CaCo4Mg (space group F-43m)
functional: LDA
density of electronic states g(E) within roughly 0.2 eV on either side of the Fermi level: 1.502 states/eV per atom
spin polarization around the Fermi energy: -50.75 %
maximum local spin moment: 1.253 μ_B
magnetocrystalline anisotropy energy (MAE, easy axis positive): 0.000 meV/atom
K_u: 0.000 MJ/m³
orbital magnetic moment of the most magnetic element: 0.098 μ_B

Au5Mg (space group P-62m)
functional: HSE12
density of electronic states g(E) within roughly 0.2 eV on either side of the Fermi level: 0.212 states/eV per atom

CuOSc3 (space group Cmcm), at p = 3 GPa
functional: PBEsol
density of electronic states g(E) within roughly 0.2 eV on either side of the Fermi level: 0.853 states/eV per atom

Al4NiPt4Ru (space group Amm2)
functional: LDA
density of electronic states g(E) within roughly 0.2 eV on either side of the Fermi level: 0.511 states/eV per atom
maximum local spin moment: 0.000 μ_B

CTa (space group P-62m), (10-10)-plane biaxial strain: -3%, cell clamped out of plane
functional: LAK
density of electronic states g(E) within roughly 0.2 eV on either side of the Fermi level: 0.508 states/eV per atom

GdH3 (space group P6_3/mmc), -2% (0001) biaxial strain
functional: PBEsol+SOC
density of electronic states g(E) within roughly 0.2 eV on either side of the Fermi level: 0.040 states/eV per atom
maximum local spin moment: 6.754 μ_B
maximum absolute local orbital moment: 0.013 μ_B

Ni2ScZn (space group P4/mmm)
functional: HSE06
density of electronic states g(E) within roughly 0.2 eV on either side of the Fermi level: 0.253 states/eV per atom
Fermi-surface average of v_F: 7.253 10⁵ m/s
VRH shear modulus G: 50.05 GPa
E_Hill: 132.8 GPa
elastic stiffness coefficient c11: 163.8 GPa
elastic stiffness coefficient c12: 135.1 GPa

HfN2Ti2 (space group Immm)
functional: r²SCAN+SOC
density of electronic states g(E) within roughly 0.2 eV on either side of the Fermi level: 0.389 states/eV per atom

AgCu5Ni2 (space group Pmm2)
functional: r²SCAN+rVV10
density of electronic states g(E) within roughly 0.2 eV on either side of the Fermi level: 0.485 states/eV per atom

LaMg5Ga2 (space group Immm)
functional: r2SCAN
density of electronic states g(E) within roughly 0.2 eV on either side of the Fermi level: 0.362 states/eV per atom

Ni3PdPt4 (space group I4/mmm)
functional: BEEF-vdW
density of electronic states g(E) within roughly 0.2 eV on either side of the Fermi level: 1.342 states/eV per atom
spin polarization around the Fermi energy: -49.34 %
maximum local spin moment: 0.834 μ_B

HfNiRuV (space group P4mm)
functional: PBEsol+SOC
density of electronic states g(E) within roughly 0.2 eV on either side of the Fermi level: 1.099 states/eV per atom

Cu3In2 (space group P-3m1)
functional: LDA
density of electronic states g(E) within roughly 0.2 eV on either side of the Fermi level: 0.237 states/eV per atom

In2S (space group P63/mmc)
functional: LDA+SOC
remark: doubtful
density of electronic states g(E) within roughly 0.2 eV on either side of the Fermi level: 0.364 states/eV per atom

CoGeMnPt (space group F-43m)
functional: HSE06
density of electronic states g(E) within roughly 0.2 eV on either side of the Fermi level: 0.164 states/eV per atom
spin polarization around the Fermi energy: 72.21 %
maximum local spin moment: 4.133 μ_B

Rb2HgF6 (space group Fm-3m), -0.8% uniaxial strain along [001]
functional: PBEsol
remark: doubtful: the average over energy may be far from the value at the Fermi level itself, and can even change the other way
density of electronic states g(E) within roughly 0.2 eV on either side of the Fermi level: 0.982 states/eV per atom

AlGaN2Ti6 (space group Amm2)
functional: MS1
density of electronic states g(E) within roughly 0.2 eV on either side of the Fermi level: 0.572 states/eV per atom

CrFe2P4Ru (space group Pm)
functional: r2SCAN
remark: doubtful
density of electronic states g(E) within roughly 0.2 eV on either side of the Fermi level: 0.273 states/eV per atom
spin polarization around the Fermi energy: -46.94 %

NiTi2W3 (space group C2), at p = 4 GPa
functional: v2-sregTM
density of electronic states g(E) within roughly 0.2 eV on either side of the Fermi level: 0.897 states/eV per atom

AgF6InV (space group F-43m)
functional: LDA
density of electronic states g(E) within roughly 0.2 eV on either side of the Fermi level: 0.899 states/eV per atom
spin polarization around the Fermi energy: 100 %
maximum local spin moment: 1.032 μ_B

Mg2NiAl (space group P63/mmc), -1.5% uniaxial strain along [1-100]
functional: LDA
density of electronic states g(E) within roughly 0.2 eV on either side of the Fermi level: 0.328 states/eV per atom

AuSbZn (space group P6_3mc)
functional: r2SCAN
density of electronic states g(E) within roughly 0.2 eV on either side of the Fermi level: 0.352 states/eV per atom

Al3Cu2Pt (space group P-3m1)
functional: BEEF-vdW
density of electronic states g(E) within roughly 0.2 eV on either side of the Fermi level: 0.235 states/eV per atom

Cu2GeO6Sn (space group Pmm2), (001)-plane biaxial strain: -1.5%, cell clamped out of plane
functional: LDA
density of electronic states g(E) within roughly 0.2 eV on either side of the Fermi level: 0.470 states/eV per atom

InPu2Rh2 (space group P4/mbm)
functional: PBEsol
density of electronic states g(E) within roughly 0.2 eV on either side of the Fermi level: 2.723 states/eV per atom
spin polarization around the Fermi energy: 82.16 %
VRH shear modulus G: 29.73 GPa
E_Hill: 82.27 GPa
elastic stiffness coefficient c11: 151.1 GPa
elastic stiffness coefficient c12: 104.6 GPa

CaMoZr2 (space group P4/mmm)
functional: PBEsol
density of electronic states g(E) within roughly 0.2 eV on either side of the Fermi level: 0.975 states/eV per atom
Fermi-surface average of v_F: 2.434 10⁵ m/s

PtSn4 (space group Ccce), -0.5% uniaxial strain along [100]
functional: PBEsol
density of electronic states g(E) within roughly 0.2 eV on either side of the Fermi level: 0.317 states/eV per atom
E_strained − E_unstrained: 0.241 meV/atom
uniaxial stress (tension positive): -0.554 GPa

Cu2Ni5Ru (space group P-6m2)
functional: r2SCAN
density of electronic states g(E) within roughly 0.2 eV on either side of the Fermi level: 1.218 states/eV per atom
spin polarization around the Fermi energy: -64.60 %
maximum local spin moment: 0.776 μ_B

Au3Ca4Sb (space group I4/mmm)
functional: PBEsol
density of electronic states g(E) within roughly 0.2 eV on either side of the Fermi level: 0.452 states/eV per atom
VRH shear modulus G: 27.55 GPa
E_Hill: 70.72 GPa
elastic stiffness coefficient c11: 89.36 GPa
elastic stiffness coefficient c12: 38.46 GPa
elastic stiffness coefficient c13: 36.94 GPa

Y2Pt3PdAl2 (space group P3m1), -0.5% uniaxial strain along [0001]
functional: vdW-DF2
density of electronic states g(E) within roughly 0.2 eV on either side of the Fermi level: 0.513 states/eV per atom
E_strained − E_unstrained: 0.144 meV/atom
uniaxial stress (tension positive): -0.438 GPa

Nb2S4Se2W (space group P3m1)
functional: rev-vdW-DF2
density of electronic states g(E) within roughly 0.2 eV on either side of the Fermi level: 0.676 states/eV per atom

Mo4GaGeC2 (space group P-6m2), -3% uniaxial strain along [0001]
functional: r2SCAN
density of electronic states g(E) within roughly 0.2 eV on either side of the Fermi level: 0.498 states/eV per atom
E_strained − E_unstrained: 6.578 meV/atom
uniaxial stress (tension positive): -5.035 GPa